DFT results

TaB$_{2}$ (tantalum diboride) (P6/mmm), molybdenum dopant on a tantalum site (Mo$_\text{Ta}$) by PBEsol on r²SCAN geometries (remark: not checked against measurements) => solution energy of Mo relative to bulk Mo and bulk Ta 1.19 eV